First-principles data

Crystal; Space group; System; Functional; Remark; Result; experiment
CaTiGeO5; C2/c; -; r2SCAN meta-GGA; -; "electron polaron level below the CBM 1.21 eV; energy gain on self-trapping of an excess electron 0.36 eV; Ti-centered electron polaron level depth 1.21 eV"; -
NbPd6In; P4/mmm; (112) surface, slab: large; the study of adsorption in BEEF-vdW (on RPBE's structures); -; standard deviation of the oxygen adsorption energy over the BEEF-vdW ensemble 0.18 eV; -
CuYSb2; P4/nmm, #129; -; r2SCAN meta-GGA; another defect is cheaper; minimum anti-site pair energy 3.08 eV; -
Au2Nb(11-20) slab; P6/mmm, #191; slab: large; BEEF-vdW, on RPBE's structures; -; CO adsorption energy (BEEF-vdW) -1.96 eV; -
La2Cu3Zn2; Cmcm; -; r²SCAN+rVV10; -; incompressibility 75 GPa; -
CdBiO2Cl; P2_1/m, #11; -; r²SCAN+rVV10; -; "crystallographic density Dx 6.97 g/cm3; energy above the convex hull of competing phases -7 meV per atom; crystal binding energy relative to isolated atoms 3.61 eV atom⁻¹"; -
VTi3N4; Pm-3m, #221; -; r2SCAN meta-GGA; -; "crystallographic density Dx 5.54 g/cm3; energy above the convex hull of competing phases 1 meV per atom; crystal binding energy relative to isolated atoms 6.53 eV atom⁻¹; DOS(EF) 0.29 per eV per atom"; -
InS; I4/mmm; interstitial Co; the study of a defect (r²SCAN, against HSE06's band edges); -; "formation energy of the defect with the Fermi level at mid-gap, under growth conditions that favour it 0.44 eV; midgap interstitial formation energy E_form relative to the elemental phase 0.44 eV"; -
Ga7ScN8; Cm, #8; v_Ga⁰; r2SCAN meta-GGA; -; change in net spin moment caused by a single vacancy 3 Bohr magnetons; -
BaCaMoF7; P21/c; -; r²SCAN+U; -; E_f -3.65 eV atom⁻¹; -
AuPd23Sr8O32(101) slab; I-4m2, #119; -; r2SCAN meta-GGA; -; surface energy γ 1.64 J/m^2; -
Rh3Se8; R-3; -; r²SCAN+rVV10; -; "elongation of the equilibrium crystal shape 1.07; flatness of the minimum-surface-energy crystal shape 1; area fraction of the dominant facet family in the Wulff shape 24 %; average surface energy of the equilibrium crystal shape 0.943 J/m^2; formation energy ΔEf for a 5 nm crystallite -0.332 eV atom⁻¹; sphericity (Wulff construction) 0.97"; -
BiTi2; I4/mmm, #139; -; r²SCAN+rVV10; -; atomic volume 20.4 Å^3/atom; -
Sb2AsSe2; C2/m; -; r²SCAN+D4; -; "layer exfoliation energy 27.9 meV/Å^2; IP of the freestanding monolayer 4.46 eV; isolated-layer net areal moment density m/A 0 μB per nm²; calculated ΔE (lowest direct gap − fundamental gap, free-standing 1L) 0.17 eV; calculated bandgap difference ΔEg (isolated layer minus bulk crystal) 0.74 eV"; -
perovskite samarium orthochromite; -; -; r2SCAN meta-GGA; -; "crystallographic density Dx 7.37 g/cm3; energy above the convex hull of competing phases -99 meV per atom"; density = 7.352 g/cm³ (perovskite, from unit-cell volume)
SnCd4Ag8Si3Te8Se8; C2, #5; -; r²SCAN+rVV10; -; net magnetic moment μ 0.00 Bohr magnetons per atom; -
SnGa4Ba4Se12; P-42_1c, #114; -; r²SCAN+rVV10; -; calculated Eg 1.93 eV; band gap = 2.16 eV (tetragonal)
V2Ti3Si3; P6_3/mcm, #193; -; r2SCAN meta-GGA; -; atomic volume 14.3 Å^3/atom; -
Zn2Si2SbP3(201) slab; C2, #5; -; r2SCAN meta-GGA; -; surface energy γ 0.83 J/m^2; -
Hf3GeO8; I-42m, #121; -; HSE06 hybrid DFT; -; "calculated smallest direct gap 6.57 eV; crystallographic density Dx 9.44 g/cm3; energy above the convex hull of competing phases 16 meV per atom"; -
HgAg2O2; P4_32_12, #96; v_O⁰; r2SCAN meta-GGA; -; change in net spin moment caused by a single vacancy 0.00 Bohr magnetons; -
barium zinc oxysulfide; Cmcm, #63; -; r²SCAN+rVV10; -; "rigidity modulus 41 GPa; tensile modulus 103 GPa"; -
IrLa3Ge2(102) slab; Pnma, #62; -; DFT (PBEsol); -; surface energy γ 0.99 J/m^2; -
CdMg3O4; Pmn2_1, #31; -; r2SCAN meta-GGA; -; "flatness of the minimum-surface-energy crystal shape 1.05; average surface energy of the equilibrium crystal shape 1.47 J/m^2"; -